DFT results

Crystal, Symmetry, System, Functional, N-Al bond length (4 nearest Al atoms) [angstrom], Stretching force constant between nitrogen and each of its 4 nearest aluminum atoms [eV/Å²]
aluminum antimonide (AlSb), F-43m, "N substitutional on Sb, q = -1, 1 unpaired spin", r²SCAN, 2.02, 3.9